Computed values

HfMn2Sb2 (space group I4/mmm) was studied in HSE, where its average volume per atom equals 21.5 Å3/atom.
Within SevenNet-0 (machine-learned potential), HfCuGa (space group Pnma) is found to have an average volume per atom of 16.2 Å3/atom.
Within rev-vdW-DF2, Sn3VSe3Te5 (space group P3m1) is found to have an average volume per atom of 27.5 Å3/atom.
Within MACE-MPA-0 (machine-learned potential), Pb2CdS2Se (space group Imm2) is found to have an average volume per atom of 26.1 Å3/atom.
In2Ga2Se3S (space group Fmm2) was studied in GGA-PBEsol, where its average volume per atom equals 24.0 Å3/atom.
CoPtIr2Ge2Si6 (space group Pm) was studied in MACE-MPA-0 (machine-learned potential), where its average volume per atom equals 15.7 Å3/atom.
Cr2Rh2CoNi (space group Pm) was studied in GGA-PBEsol, where its average volume per atom equals 11.6 Å3/atom.
Na5InF8 (space group I-4) was studied in HSE, where its average volume per atom equals 11.8 Å3/atom.
Within HSE03, Ti2NbSiGe5 (space group C2) (8 GPa) is found to have an average volume per atom of 14.7 Å3/atom.
Within PET-OMat-S (machine-learned potential), LaScAl2O6 (space group P-3m1) is found to have an average volume per atom of 12.1 Å3/atom.
AgFeClBr3 (space group P1) was studied in GGA-PBEsol, where its average volume per atom equals 29.8 Å3/atom.
Within HISS, TaCo4Al3 (space group P4/mmm) is found to have an average volume per atom of 11.6 Å3/atom.
Within GGA-PBEsol, Ti3Sn2N5 (space group C2/m) is found to have an average volume per atom of 11.9 Å3/atom.
Zr5Se4 (space group I4/m) was studied in r²SCAN, where its average volume per atom equals 22.2 Å3/atom.
Mn2GaS4 (space group Fd-3m) was studied in HSE (remark: not the ground state), where its average volume per atom equals 19.3 Å3/atom.
Hf3Rh2PtAl3 (space group P-62m) was studied in SevenNet-0 (machine-learned potential) (remark: doubtful: it relaxed to a cell whose proportions differ from the given one's by over 8%), where its average volume per atom equals 17.1 Å3/atom.